Computed values

We ran HSE03 on VCoNiSi₃ in R3m, rhombohedral and found that its calculated E_gap is 0.56 eV.

We ran r2SCAN+D3(BJ) on BiSbS₃ in Cm, monoclinic and found that its directional harmonic mean hole mass ⟨1/mh*⟩⁻¹ is 2.067 m₀.

We ran DFT (r2SCAN) on Sb substituting for Zr (site 2 of 2) in Zr3SiO8 in Cmmm (1 in 6) and found that its a-axis lattice constant is 6.646 angstrom, its b lattice parameter is 6.639 angstrom, its unit cell dimension c is 6.268 angstrom, its average distance from the impurity site to the 6 nearest atoms is 2.118 angstrom and its relative change in volume per atom is 0.277 %.

When CdMg₂ZnO₄ in Amm2, orthorhombic is calculated with MACE-MPA-0 (machine-learned potential), the K0 is 94 GPa.

When a (11-20)-oriented Cd₂AsBr surface in P3m1, trigonal (9.0-Å-thick slab) is calculated with DFT (PBE), the VBM depth below vacuum is 5.14 eV.

When a (001)-oriented CoAl₄ surface in I4/m, tetragonal (3.8-Å-thick slab) is calculated with optB88-vdW (remark: doubtful), the electronic density of states near the Fermi level (within about 0.2 eV) is 0.604 states/eV per atom.

We ran optB88-vdW on neutral antisite tin on the sulfur sublattice (Sn(S)) (site 1 of 2) in SnPtS₂Se₂ in P3m1, trigonal (24-atom supercell, referenced to the pure elements) (remark: doubtful: it includes the strain energy of another functional's geometry) and found that its defect formation energy is 1.83 eV.

When a (110)-oriented MoRu surface in Pm-3m, cubic (8.8-Å-thick slab) is calculated with DFT (PBEsol) (remark: doubtful: the cells may differ in a second way, such as a distortion that only some of them made, so their differences needn't come from the stated change), the electronic density of states near the Fermi level (within about 0.2 eV) is 1.179 states/eV per atom.

We ran HSE06@PBE on a (100)-oriented ordered In₀.₅Ga₀.₅P surface in Pmn2₁, orthorhombic (4.0-Å-thick slab) and found that its electron affinity χ is 3.44 eV.

We ran WC on a neutral vacancy on the silicon sublattice (V(Si)) in ordered Sn₀.₅Si₀.₅O₂ in C222₁, orthorhombic (supercell size: 24 atoms) and found that its net spin magnetization integrated over the cell is 4 μB and its largest local magnetic moment (spin contribution) is 1.117 μB.

We ran DFT (PBE) on a neutral vacancy on the barium sublattice (V(Ba)) in dibarium titanate (Ba₂TiO₄) in I4/mmm, tetragonal (supercell size: 35 atoms) and found that its net spin magnetization integrated over the cell is 2 μB and its largest local magnetic moment (spin contribution) is 0.147 μB.

We ran DFT (PBEsol) on neutral interstitial fluorine (Fᵢ) in CdZn₂Te₃ in P3m1, trigonal (supercell size: 24 atoms) (remark: doubtful) and found that its net spin magnetization integrated over the cell is 0.209 μB and its largest local magnetic moment (spin contribution) is 0.023 μB.

We ran DFT (PBEsol) on neutral interstitial lithium (Liᵢ) in tetragonal hafnium dioxide (24-atom supercell, O-rich conditions) and found that its defect formation energy is 2.22 eV.

When a (100)-oriented PtNiGe₂ surface in Pmn2₁, orthorhombic (7.1-Å-thick slab) is calculated with DFT (PBEsol) (remark: doubtful: it includes the strain energy of another functional's geometry), the surface energy is 1.53 J/m².

We ran SevenNet-l3i5 (machine-learned potential) on TiIrO₄ in Cmmm, orthorhombic and found that its K0 is 233 GPa.

When AlInB₆N₄P₄ in Pm, monoclinic is calculated with optB88-vdW (remark: doubtful: it includes the strain energy of another functional's geometry), the ΔE_mix vs. P21/m InB₃N₂P₂ and P21/m AlB₃N₂P₂ is 20.40 meV atom⁻¹.

We ran DFT (PBEsol) on Fe₅Co₄Ni in P4/mmm, tetragonal and found that its atomic volume is 11.0 Å³/atom.

We ran PBE+D3(BJ) on a neutral Ti interstitial in TiS2 in P-3m1 (27-atom cell) and found that its max. displacement of host atoms is 0.102 angstrom.

We ran DFT (r2SCAN) on a neutral N vacancy (site 3 of 8) in In3Al5N8 in Pm (32-atom cell) and found that its average outward relaxation of the first-neighbor shell around the defect is 0.075 angstrom and its max. displacement of host atoms is 0.177 angstrom.

When the (0001) surface of hcp Zn in P63/mmc (14.8 Å film) is calculated with DFT (PBE), the calculated E_gap is 0.00 eV. When bulk Zn (P63/mmc) is measured, the band gap is 0 eV (a metal, no gap).

When a (010)-oriented NaLiSb₂Se₄ surface in Cm, monoclinic (5.7-Å-thick slab) is calculated with DFT (PBEsol), the surface energy is 0.16 J/m².

When InGaSeTe in P-6m2, hexagonal is calculated with PBE+D3, the calculated widest DOS gap near the Fermi level EF is 0.275 eV and the calculated HOMO-LUMO gap is 0.275 eV.

We ran DFT (LDA) on a (100)-oriented VMoC surface in I-4m2, tetragonal (8.3-Å-thick slab) and found that its electronic density of states near the Fermi level (within about 0.2 eV) is 0.916 states/eV per atom.

We ran EAM (force field) on a (100)-oriented γ-CuTi-type TiAg surface (5.7-Å-thick slab) and found that its surface energy is 1.30 J/m².